LDA predicts that InTe2 (P-3m1) (+1% biaxial strain in the (10-10) plane) has an average DOS within approximately ±0.2 eV of the Fermi level of 0.539 states/eV per atom, an average electron speed at the Fermi level of 8.113 10⁵ m/s, a strain energy of 1.307 meV/atom and a mean in-plane stress σ_∥ (positive = tensile) of 0.724 GPa.